Calculated properties

Q: What does SevenNet-l3i5 (machine-learned potential) give for intermetallic Sc2Pb (space group P63/mmc)?
A: The formation energy is -0.42 eV/atom.

Task: estimate the WC result for PbZn3SSe3 (space group P3m1) (remark: doubtful: it includes the strain energy of another functional's geometry).
Answer: formation energy -0.55 eV/atom

Q: What does DFT (PBEsol) give for FeC2 (space group Pmmn)?
A: The formation energy is 0.46 eV/atom.

Task: estimate the DFT (PBEsol) result for TiTaAl4 (space group Amm2).
Answer: formation energy -0.34 eV/atom

Q: What does HSE06 hybrid DFT give for intermetallic Pd2AgGa (space group P4/mmm) (remark: doubtful: it includes the strain energy of another functional's geometry)?
A: The formation energy is -0.59 eV/atom.

Task: estimate the AM05 result for HfPt2Ag (space group I4/mmm).
Answer: formation energy -0.79 eV/atom

Q: What does HSE06 hybrid DFT give for Au2Ni2AsP (space group P4mm) (remark: doubtful: it includes the strain energy of another functional's geometry)?
A: The formation energy is -0.02 eV/atom.

Q: What does r2SCAN meta-GGA give for the potassium thallium indium iodide K3TlIn2I6 (space group Cm)?
A: The formation energy is -1.24 eV/atom.

Q: What does r2SCAN+rVV10 give for Ag2CdZrSe2Te2 (space group Fmm2)?
A: The formation energy is -0.55 eV/atom.

Q: What does MS0 give for ScO2 (scandium dioxide) (space group C2/m) (remark: doubtful: it includes the strain energy of another functional's geometry)?
A: The formation energy is -3.17 eV/atom.

Q: What does DFT-LDA give for CaAg2SiSe2S2 (space group C2)?
A: The formation energy is -0.79 eV/atom.

Task: estimate the HSE06 hybrid DFT result for intermetallic TiRhZn (space group P-3m1) (remark: doubtful: it includes the strain energy of another functional's geometry).
Answer: formation energy -0.72 eV/atom